First-principles data

We ran r2SCAN on Ru on Ir's site next to a vacancy of Ir in fcc Ir (space group Fm-3m) (in the lowest form on its migration path) (remark: a rival form or path lies close; the same calculation in PBEsol missed its lab check) and found that its lowest principal value of the elastic dipole (positive if it expands the crystal) is -14.5 eV, its middle principal value of the elastic dipole (positive if it expands the crystal) is -14.5 eV and its highest principal value of the elastic dipole (positive if it expands the crystal) is -14.4 eV. We ran HSE06 (relaxed in HSE06) on amorphous Ga₂O₃ after uptake of one water molecule (molecular, or dissociative to give two OH) (at a site beside a void where it rests at charge 0 as a whole molecule, with O bonded to Ga at 2.20 Å, Fermi level at the conduction band minimum, against water vapour) (remark: a learned potential made the glass; not checked against measurements, and a related check on crystals missed; without dispersion; one site in one model) and found that its formation energy (charge 0) is -0.03 eV. When the isolated neutral Si–Se diatomic system (lowest electronic state found, relative to the separate atoms) is calculated with scalar-relativistic Hartree-Fock (remark: not checked against measurements), the interaction energy (1.8 Å apart) is -2.034 eV and the interaction energy (2 Å apart) is -3.215 eV. When the gas-phase reaction Si(nPr)(OMe)3 → Si(nPr)(OMe)2 + OMe is calculated with ωB97M-V//PBE0-D3(BJ) (remark: not checked against measurements), the bond dissociation enthalpy at 298 K is 510.9 kJ/mol, the Gibbs energy of reaction at 298 K and 1 bar is 457 kJ/mol, the Gibbs energy of reaction at 500 K and 1 bar is 419 kJ/mol and the Gibbs energy of reaction at 700 K and 1 bar is 381 kJ/mol.